First-principles data

Hf0.25Zr0.75O2 in the monoclinic P21/c structure with 6.25% O-site vacancies, uncompensated, stress-free, one quasi-random Zr24Hf8O60 cell by r²SCAN+rVV10 (remark: not checked against measurements) → Hill-averaged bulk modulus 158 GPa, shear modulus (Voigt–Reuss–Hill average) 91 GPa
Sr-doped polar orthorhombic ZrO2 (Pca2₁) with Sr on 9.38% of cation sites and charge-compensating vacancies on 4.69% of O sites, stress-free, one quasi-random Zr29Sr3O61 cell by r²SCAN+rVV10 (remark: not checked against measurements) → Hill-averaged bulk modulus 186 GPa, shear modulus (Voigt–Reuss–Hill average) 77 GPa
Dy-doped polar orthorhombic ZrO2 (Pca2₁) with Dy on 6.25% of cation sites and charge-compensating vacancies on 1.56% of O sites, stress-free, one quasi-random Zr30Dy2O63 cell by hybrid DFT (HSE06) (remark: not checked against measurements) → Hill-averaged bulk modulus 202 GPa, shear modulus (Voigt–Reuss–Hill average) 99 GPa
Gd–Ti co-doped polar o-phase HfO2 (Pca2_1) with Gd on 12.5% and Ti on 6.25% of cation sites, compensated by vacancies on 3.12% of O sites, stress-free, one quasi-random Hf26Gd4Ti2O62 cell by DFT (PBEsol) (remark: not checked against measurements; the polar phase is strongly distorted) → Hill-averaged bulk modulus 207 GPa, shear modulus (Voigt–Reuss–Hill average) 90 GPa
P42/nmc tetragonal ZrO2:(La,H), La on 6.25% of cation sites, H on 3.12% of anion sites, stress-free, one quasi-random Zr30La2O62H2 cell by r²SCAN+rVV10 (remark: not checked against measurements) → Hill-averaged bulk modulus 185 GPa, shear modulus (Voigt–Reuss–Hill average) 66 GPa
monoclinic (P21/c) ZrO2 with Ce on 9.38% of the cation sites, stress-free, one quasi-random Zr29Ce3O64 cell by r²SCAN+rVV10 (remark: not checked against measurements) → Hill-averaged bulk modulus 147 GPa, shear modulus (Voigt–Reuss–Hill average) 82 GPa
tetragonal HfO2 (P42/nmc) with Si on 12.5% of cation sites in a layer-by-layer filling of adjacent cation planes normal to the polar phase's b axis, stress-free, Hf28Si4O64 cell by r²SCAN+rVV10 (remark: not checked against measurements) → Hill-averaged bulk modulus 221 GPa, shear modulus (Voigt–Reuss–Hill average) 67 GPa
Y–Ge co-doped polar o-phase Hf0.5Zr0.5O2 (Pca2_1) with Y on 12.5% and Ge on 6.25% of cation sites, compensated by vacancies on 3.12% of O sites, stress-free, one quasi-random Hf13Zr13Y4Ge2O62 cell by DFT (PBEsol) (remark: not checked against measurements) → Hill-averaged bulk modulus 185 GPa, shear modulus (Voigt–Reuss–Hill average) 82 GPa
HfO2:Y (monoclinic P21/c, 12.5 cat.% Y, compensating V_O at 3.12% of O sites, dopants sequentially filling adjacent cation planes ⊥ polar-phase c axis), stress-free, Hf28Y4O62 cell by r²SCAN+rVV10 (remark: not checked against measurements) → Hill-averaged bulk modulus 200 GPa, shear modulus (Voigt–Reuss–Hill average) 92 GPa
monoclinic (P21/c) ZrO2 with Mo on 12.5% of the cation sites and compensating vacancies on 6.25% of the cation sites, stress-free, one quasi-random Zr26Mo4O64 cell by r²SCAN+rVV10 (remark: not checked against measurements) → Hill-averaged bulk modulus 139 GPa, shear modulus (Voigt–Reuss–Hill average) 74 GPa
Te-doped polar orthorhombic HfO2 (Pca2₁) with Te on 3.12% of cation sites, stress-free, one quasi-random Hf31TeO64 cell by DFT (PBEsol) (remark: not checked against measurements) → Hill-averaged bulk modulus 217 GPa, shear modulus (Voigt–Reuss–Hill average) 111 GPa
Fe-doped, O-deficient tetragonal HfO2 (P42/nmc) with Fe on 6.25% of cation sites and compensating vacancies on 1.56% of O sites, stress-free, one quasi-random Hf30Fe2O63 cell by r²SCAN+rVV10 (remark: not checked against measurements; the tetragonal cell is distorted, and is tetragonal only on average) → Hill-averaged bulk modulus 202 GPa, shear modulus (Voigt–Reuss–Hill average) 76 GPa
C-doped polar orthorhombic ZrO2 (Pca2₁) with C on 6.25% of cation sites, stress-free, one quasi-random Zr30C2O64 cell by DFT (r2SCAN) (remark: not checked against measurements) → Hill-averaged bulk modulus 189 GPa, shear modulus (Voigt–Reuss–Hill average) 91 GPa
polar orthorhombic (Pca21) Hf0.5Zr0.5O2 with Nb on 12.5% of the cation sites and compensating vacancies on 3.12% of the cation sites, stress-free, one quasi-random Zr14Hf13Nb4O64 cell by DFT (PBEsol) (remark: not checked against measurements) → Hill-averaged bulk modulus 179 GPa, shear modulus (Voigt–Reuss–Hill average) 97 GPa
ZrO2:Ta,N (P21/c monoclinic) with 6.25% cation-site Ta and 3.12% anion-site N, stress-free, one quasi-random Zr30Ta2O62N2 cell by r²SCAN+rVV10 (remark: not checked against measurements) → Hill-averaged bulk modulus 183 GPa, shear modulus (Voigt–Reuss–Hill average) 94 GPa
tetragonal (P42/nmc) Hf0.5Zr0.5O2 with In on 18.8% of the cation sites and compensating vacancies on 4.69% of the O sites, stress-free, one quasi-random Hf13Zr13In6O61 cell by r²SCAN+rVV10 (remark: not checked against measurements; the tetragonal cell is distorted, and is tetragonal only on average; nearer to cubic than to tetragonal) → Hill-averaged bulk modulus 219 GPa, shear modulus (Voigt–Reuss–Hill average) 90 GPa
La,Ta-codoped polar orthorhombic HfO2 (Pca2₁) with 3.12% La and 3.12% Ta on the cation sites, stress-free, one quasi-random Hf30LaTaO64 cell by r²SCAN+rVV10 (remark: not checked against measurements) → Hill-averaged bulk modulus 221 GPa, shear modulus (Voigt–Reuss–Hill average) 116 GPa
Pca21-phase ZrO2 with yttrium on 6.25% of its cation sites, 1.56% of its O sites vacant to compensate and a further 1.56% vacant without compensation, stress-free, one quasi-random Zr30Y2O62 cell by DFT (r2SCAN) (remark: not checked against measurements) → Hill-averaged bulk modulus 198 GPa, shear modulus (Voigt–Reuss–Hill average) 94 GPa
polar orthorhombic (Pca21) ZrO2 with In on 3.12% of the cation sites and Nb on 3.12% of the cation sites, stress-free, one quasi-random Zr30InNbO64 cell by DFT (PBEsol) (remark: not checked against measurements) → Hill-averaged bulk modulus 202 GPa, shear modulus (Voigt–Reuss–Hill average) 101 GPa
polar orthorhombic (Pca21) Hf0.5Zr0.5O2 with Gd on 6.25% of the cation sites and compensating vacancies on 1.56% of the O sites, stress-free, one quasi-random Hf15Zr15Gd2O63 cell by r²SCAN+rVV10 (remark: not checked against measurements) → Hill-averaged bulk modulus 211 GPa, shear modulus (Voigt–Reuss–Hill average) 104 GPa
polar orthorhombic (Pca21) ZrO2 with Ge on 3.12% of the cation sites and uncompensated vacancies on 1.56% of the O sites, stress-free, one quasi-random Zr31GeO63 cell by DFT (r2SCAN) (remark: not checked against measurements) → Hill-averaged bulk modulus 189 GPa, shear modulus (Voigt–Reuss–Hill average) 99 GPa
Bi-doped polar orthorhombic HfO2 (Pca2₁) with Bi on 12.5% of cation sites and charge-compensating vacancies on 3.12% of O sites, stress-free, one quasi-random Hf28Bi4O62 cell by DFT (r2SCAN) (remark: not checked against measurements) → Hill-averaged bulk modulus 174 GPa, shear modulus (Voigt–Reuss–Hill average) 87 GPa
tetragonal HfO2 in P42/nmc with La at 6.25% of the cation sites, compensating O vacancies at 1.56% and non-compensating O vacancies at 3.12% of the O sites, stress-free, one quasi-random Hf30La2O61 cell by r²SCAN+rVV10 (remark: not checked against measurements; the tetragonal cell is distorted, and is tetragonal only on average) → Hill-averaged bulk modulus 204 GPa, shear modulus (Voigt–Reuss–Hill average) 81 GPa
monoclinic (P21/c) ZrO2 with La on 12.5% and Ce on 6.25% of cation sites and compensating vacancies on 3.12% of O sites, stress-free, one quasi-random Zr26La4Ce2O62 cell by r²SCAN+rVV10 (remark: not checked against measurements) → Hill-averaged bulk modulus 164 GPa, shear modulus (Voigt–Reuss–Hill average) 75 GPa
tetragonal (P42/nmc) HfO2 with La on 12.5% of the cation sites, Ge on 6.25% of the cation sites and compensating vacancies on 3.12% of the O sites, stress-free, one quasi-random Hf26La4Ge2O62 cell by r²SCAN+rVV10 (remark: not checked against measurements; the tetragonal cell is distorted, and is tetragonal only on average) → Hill-averaged bulk modulus 202 GPa, shear modulus (Voigt–Reuss–Hill average) 74 GPa
HfO2:Al (Pca2₁, Al on 6.25% of cation sites, 1.56% of O sites vacant for charge balance), dopants filling adjacent (010) cation planes in turn, stress-free, Hf30Al2O63 cell by r²SCAN+rVV10 (remark: not checked against measurements) → Hill-averaged bulk modulus 203 GPa, shear modulus (Voigt–Reuss–Hill average) 104 GPa
Y-doped polar orthorhombic HfO2 (Pca2₁) with Y on 18.8% of cation sites and charge-compensating vacancies on 4.69% of O sites, stress-free, one quasi-random Hf26Y6O61 cell by DFT (r2SCAN) (remark: not checked against measurements; the polar phase is strongly distorted) → Hill-averaged bulk modulus 207 GPa, shear modulus (Voigt–Reuss–Hill average) 91 GPa
P42/nmc tetragonal ZrO2 containing 6.25% gadolinium and 6.25% niobium on the metal sites, stress-free, one quasi-random Zr28Gd2Nb2O64 cell by r²SCAN+rVV10 (remark: not checked against measurements) → Hill-averaged bulk modulus 188 GPa, shear modulus (Voigt–Reuss–Hill average) 65 GPa
Co-doped polar orthorhombic Hf0.5Zr0.5O2 (Pca2₁) with Co on 3.12% of cation sites and charge-compensating vacancies on 1.56% of O sites, stress-free, one quasi-random Zr16Hf15CoO63 cell by hybrid DFT (HSE06) (remark: not checked against measurements) → Hill-averaged bulk modulus 205 GPa, shear modulus (Voigt–Reuss–Hill average) 106 GPa
Nb- and N-doped o-Hf0.5Zr0.5O2 (Pca2₁), Nb on 12.5% of cation sites and N on 6.25% of anion sites, stress-free, one quasi-random Hf14Zr14Nb4O60N4 cell by hybrid DFT (HSE06) (remark: not checked against measurements) → Hill-averaged bulk modulus 210 GPa, shear modulus (Voigt–Reuss–Hill average) 112 GPa
polar orthorhombic (Pca21) Hf0.5Zr0.5O2 with Al on 6.25% of the cation sites, Gd on 6.25% of the cation sites and compensating vacancies on 3.12% of the O sites, stress-free, one quasi-random Hf14Zr14Al2Gd2O62 cell by DFT (r2SCAN) (remark: not checked against measurements; uncertain, as one strain is very soft) → Hill-averaged bulk modulus 199 GPa, shear modulus (Voigt–Reuss–Hill average) 77 GPa
tetragonal (P42/nmc) Hf0.5Zr0.5O2 with B on 6.25% of the cation sites and compensating vacancies on 1.56% of the O sites, stress-free, one quasi-random Hf15Zr15B2O63 cell by r²SCAN+rVV10 (remark: not checked against measurements; the tetragonal cell is distorted, and is tetragonal only on average) → Hill-averaged bulk modulus 213 GPa, shear modulus (Voigt–Reuss–Hill average) 78 GPa